{"formula": "K2GeI6", "sg": "I4/m", "xc": "PBEsol+D3", "remark": "doubtful: the cell is unstable against strain in DFT", "C11 [GPa]": 23.72, "C12 [GPa]": 21.68, "C13 [GPa]": 15.36, "C33 [GPa]": 31.96, "C44 [GPa]": 8.05}
{"formula": "MgTi3Ir4", "sg": "R-3m", "xc": "DFT (PBEsol)", "remark": "doubtful: the cell is unstable against strain in DFT", "C11 [GPa]": 277.0, "C12 [GPa]": 215.2, "C13 [GPa]": 137.2, "C33 [GPa]": 360.2, "C44 [GPa]": -56.74}
{"formula": "Li2MgBeN2", "sg": "R3m, #160", "xc": "PET-OMat-S (machine-learned potential)", "remark": "doubtful: the cell is unstable against strain in DFT", "C11 [GPa]": 115.6, "C12 [GPa]": 143.6, "C13 [GPa]": 60.68, "C33 [GPa]": 218.1, "C44 [GPa]": 73.97}
{"formula": "FeRuAu2O8", "sg": "I-4", "xc": "SevenNet-0 (machine-learned potential)", "remark": "doubtful: it relaxed to a cell whose proportions differ from the given one's by over 8%", "C11 [GPa]": 147.3, "C12 [GPa]": 188.6, "C13 [GPa]": 109.2, "C33 [GPa]": 207.5, "C44 [GPa]": -10.29}
{"formula": "ZnPbH6", "sg": "R-3m, #166", "xc": "PET-OMat-S (machine-learned potential)", "C11 [GPa]": 51.76, "C12 [GPa]": 56.16, "C13 [GPa]": 25.31, "C33 [GPa]": 58.82, "C44 [GPa]": 19.05}
{"formula": "PbS", "sg": "R3m", "xc": "DFT (PBEsol)", "remark": "doubtful: the cell is unstable against strain in DFT", "C11 [GPa]": 56.95, "C12 [GPa]": 59.26, "C13 [GPa]": 4.71, "C33 [GPa]": 50.86, "C44 [GPa]": 11.19}
{"formula": "Al3NAs2", "sg": "P-3m1, #164", "xc": "PET-OMAD-S (machine-learned potential)", "remark": "doubtful: the cell is unstable against strain in DFT", "C11 [GPa]": 102.9, "C12 [GPa]": 162.4, "C13 [GPa]": 78.91, "C33 [GPa]": 210.5, "C44 [GPa]": 58.08}
{"formula": "Cd3BeSSe3", "sg": "P3m1", "xc": "PET-MAD-S 1.6 (machine-learned potential)", "C11 [GPa]": 41.79, "C12 [GPa]": 66.55, "C13 [GPa]": 39.86, "C33 [GPa]": 116.7, "C44 [GPa]": 14.15}
{"formula": "BaPdO3", "sg": "P63/mmc", "xc": "WC", "remark": "doubtful: the cell is unstable against strain in DFT", "C11 [GPa]": 147.9, "C12 [GPa]": 54.75, "C13 [GPa]": 34.12, "C33 [GPa]": 206.0, "C44 [GPa]": -15.61}
{"formula": "InCuS", "sg": "R-3m, #166", "xc": "MACE-MPA-0 (machine-learned potential)", "C11 [GPa]": 23.69, "C12 [GPa]": 17.73, "C13 [GPa]": 15.29, "C33 [GPa]": 72.42, "C44 [GPa]": 0.91}
{"formula": "ScAsS4", "sg": "I-4, #82", "xc": "DFT (PBEsol)", "remark": "doubtful: the cell is unstable against strain in DFT", "C11 [GPa]": 29.52, "C12 [GPa]": 14.24, "C13 [GPa]": 7.56, "C33 [GPa]": 14.88, "C44 [GPa]": 10.68}
{"formula": "RbAuC2", "sg": "P4_2/mmc, #131", "xc": "r2SCAN meta-GGA", "C11 [GPa]": 208.7, "C12 [GPa]": 2.61, "C13 [GPa]": 6.37, "C33 [GPa]": 14.57, "C44 [GPa]": 1.06}